Computed values

r²SCAN predicts that B on Si's site next to interstitial Li in alpha-quartz SiO2 (space group P3221) (charge 0, C1 but nearly C2 symmetry, local vibrational mode: the 3rd highest of 4, in a phonon gap) has a share of the mode's kinetic energy (on the defect's B) of 0.51, a share of the mode's kinetic energy (on a nearby Si, the higher in share of 2 such) of 0.13, a share of the mode's kinetic energy (on a nearby Si, the lower in share of 2 such) of 0.12, a share of the mode's kinetic energy (on an O 1.44 Å from the defect's B, the higher in share of 2 such) of 0.05, a share of the mode's kinetic energy (on an O 1.44 Å from the defect's B, the lower in share of 2 such) of 0.05 and an angle of the motion from the c axis (for the defect's B) of 26 degrees.
r²SCAN gives Si on Hf's site next to interstitial H in HfO2 (space group Pca21) (charge -1, C1 symmetry, local vibrational mode: the 3rd highest of 6, a bend or wag of H across its bond to Si) a share of the mode's kinetic energy (on the defect's H) of 0.55, a share of the mode's kinetic energy (on an O 1.64 Å from the defect's Si) of 0.32 and a share of the mode's kinetic energy (on the defect's Si) of 0.07.
r²SCAN gives a defect pair of arsenic at a substitutional site and nitrogen at a substitutional site (AsSi–NSi) in Si (elemental silicon) (charge 0, C3v symmetry, local vibrational mode: the only one, 2-fold degenerate) a share of the mode's kinetic energy (on the defect's N) of 0.79, a share of the mode's kinetic energy (on a Si 1.83 Å from the defect's N, the highest in share of 3 such) of 0.07, a share of the mode's kinetic energy (on a Si 1.83 Å from the defect's N, the 2nd highest in share of 3 such) of 0.07 and a share of the mode's kinetic energy (on a Si 1.83 Å from the defect's N, the 3rd highest in share of 3 such) of 0.07.
r²SCAN gives boron at an interstitial site (B_i) in 4H-carborundum (4H polytype, charge +1, C3v symmetry, local vibrational mode: the highest of 2, mostly of atoms other than the defect's B, 2-fold degenerate, in a phonon gap) a share of the mode's kinetic energy (on a C 1.74 Å from the defect's B, the highest in share of 3 such) of 0.24, a share of the mode's kinetic energy (on a C 1.74 Å from the defect's B, the 2nd highest in share of 3 such) of 0.22, a share of the mode's kinetic energy (on a C 1.74 Å from the defect's B, the 3rd highest in share of 3 such) of 0.22, a share of the mode's kinetic energy (on a Si 2.26 Å from the defect's B, the higher in share of 2 such) of 0.05, a share of the mode's kinetic energy (on a Si 2.26 Å from the defect's B, the lower in share of 2 such) of 0.04 and a share of the mode's kinetic energy (on a Si 2.27 Å from the defect's B) of 0.04.